[HSE06 hybrid DFT] 4H-silicon carbide, complex formed by a substitutional vanadium impurity at the Si site and the H interstitial, 4H polytype, charge +1, spin 1/2, on the quasi-cubic site of Si, about C1 symmetry, nucleus: V with 1 H at 1.85 Å, 4 C at 1.89 to 2.19 Å and 3 Si at 2.55 to 2.62 Å, part of the defect and with the most spin (remark: transition-metal guests' couplings missed their lab check; the orbital term is left out, and may be large): isotropic ⁵¹V hyperfine coupling a = -113 MHz, axial ⁵¹V hyperfine coupling b (A∥ = a + 2b) = -89.3 MHz